Calculated properties

La2YScO6 [Amm2] by DFT (r2SCAN) (remark: doubtful) → directionally averaged hole effective mass (harmonic mean) 1.237 m_0
monoclinic HfZrTi<sub>2</sub>O<sub>8</sub> [Pm, monoclinic] by DFT-PBEsol → directionally averaged hole effective mass (harmonic mean) 1.764 m_0
scheelite-type NaO<sub>4</sub>I by GLLB-SC (remark: doubtful) → directionally averaged hole effective mass (harmonic mean) 5.905 m_0
arsenopyrite-type RuSbS, under uniaxial strain of +1.5% in the [010] direction by DFT-PBEsol → directionally averaged hole effective mass (harmonic mean) 0.597 m_0, ΔE vs. the undeformed cell 3.490 meV atom⁻¹, uniaxial stress (+ tensile, − compressive) 4.189 GPa